When the reaction MoCp2H2 → MoH(C5H5)2* + H* (MoCp2H2 = bis(cyclopentadienyl)dihydridomolybdenum) at a full inhibitor layer of bis(dimethylamino)dimethylsilane (bound by SiMe2(NMe2)2 → SiC4H12N* + C2H6N*; 1.3 per nm²), less one molecule per cell, on W (110), bare (1.48 nm² surface unit cell) is calculated with r2SCAN+rVV10, the Bader net atomic charge of the reacting W at the saddle point is 0.16 e, the Bader net atomic charge of the reacting Mo at the saddle point is 0.82 e and the Bader net atomic charge of the reacting H at the saddle point is -0.41 e.